First-principles data

formula, symmetry, functional, VRH shear modulus G [GPa], Hill-averaged Young's modulus [GPa], C11 [GPa], C12 [GPa], C13 [GPa]
Mg2PbF6, P-31m, r2SCAN meta-GGA, 31.37, 82.85, 128.8, 61.88, 58.32